Simulation summary

DFT-r2SCAN predicts that tetragonal La3TiAl2O9 (P4/mmm) has a density of states within about 0.4 eV of the Fermi level of 0.157 states/eV per atom and a spin polarisation near the Fermi level of 49.53 %.

DFT-r2SCAN gives trigonal Ti8Mo4CN3 (P-3m1) a density of states within about 0.4 eV of the Fermi level of 0.835 states/eV per atom.

LDA (VWN) gives trigonal Ta4RuS8 (P-3m1) (+3% (0001) biaxial strain, out-of-plane dimension fixed) a density of states within about 0.4 eV of the Fermi level of 0.487 states/eV per atom.

DFT-PBEsol predicts that tetragonal Hf2WSiO8 (I-4m2) (remark: doubtful) has a density of states within about 0.4 eV of the Fermi level of 0.449 states/eV per atom.

DFT-PBEsol predicts that trigonal SnSi11 (P3m1) (-1.5% biaxial strain parallel to (0001)) has a density of states within about 0.4 eV of the Fermi level of 0.090 states/eV per atom, an energy relative to the unstrained cell of 6.287 meV/atom and a mean in-plane stress, positive in tension of -3.159 GPa.

DFT-PBEsol gives hexagonal HfMo2N3 (P63/mmc) a density of states within about 0.4 eV of the Fermi level of 0.331 states/eV per atom and an energy relative to the P-6m2 order of -20.34 meV/atom.

GFN1-xTB (tight binding) gives WS2 (P21/c) (-1% uniaxial strain along [001]) a density of states within about 0.4 eV of the Fermi level of 0.227 states/eV per atom, an energy relative to the unstrained cell of 0.794 meV/atom and a uniaxial stress, positive in tension of -1.727 GPa.

AM05 predicts that RuCo2NiSi8 (R3m) has a density of states within about 0.4 eV of the Fermi level of 0.322 states/eV per atom.

DFT (LDA) predicts that Ta3Nb3C4 (P3m1) has a density of states within about 0.4 eV of the Fermi level of 0.353 states/eV per atom.

DFT-PBE gives MgMn4S6 (R-3) (-2.4% biaxial strain in the (0001) plane) a density of states within about 0.4 eV of the Fermi level of 0.575 states/eV per atom, a spin polarisation near the Fermi level of -0.52 % and a largest spin moment on one atom of 3.021 μB.

DFT-PBEsol gives hexagonal AlWN2 (P-6m2) (lattice parameters set to VWN2 values) a density of states within about 0.4 eV of the Fermi level of 0.335 states/eV per atom.

DFT-PBE predicts that trigonal Li6CdIn5 (P3m1) (-1.6% biaxial strain parallel to (0001)) (remark: doubtful) has a density of states within about 0.4 eV of the Fermi level of 0.137 states/eV per atom.